{"compound": "tetragonal titanium selenide Ti3Se2", "space_group": "No. 139", "method": "r2SCAN", "maximum phonon energy [meV]": 42}
{"compound": "tetragonal Ir2GaAl intermetallic", "space_group": "No. 123", "method": "PBEsol+SOC", "maximum phonon energy [meV]": 47}